With rev-vdW-DF2, we obtain for cyclo[C(O)CCHCHCCCH2CH2] adsorbed on Ir(100) a shortest bond from adsorbate O to surface Ir of 2.17 Å, a shortest bond from adsorbate C to surface Ir of 1.96 Å, a O-C bond length within the adsorbate of 1.39 Å and a longest C-C bond length within the adsorbate of 1.55 Å.